DFT results

rev-vdW-DF2 run on cyclo[C(CHCH)CHCHCHCH] adsorbed on Ni/Si-terminated NiSi(010) (axes b < a < c) (remark: this method missed its lab check) finished: E_f (vs. CH4(g), H2(g)) = 6.59 eV